Calculated properties

When a Ta atom (bonded to 5 C at 2.15 to 2.29 Å; 2.4 Å from the defect's centre; 4.4 Å into the electrode from the electrode's outer plane) at a C vacancy (4.4 Å into the electrode from the electrode's outer plane) in a stack of monoclinic HfO2(001) between TaC(001) electrodes is calculated with r2SCAN ΔSCF (remark: atoms' shifts narrowly missed their lab check; one small model of the interface; the stack has a lower, rebuilt form), the ΔE_B(Ta 4f) relative to TaF5 vapor (solid referred to the Fermi level, vapor to the vacuum level) is -12.25 eV and the shift in the tantalum 4f binding energy from its average in the interior of the electrode in the structure without the defect is -0.27 eV.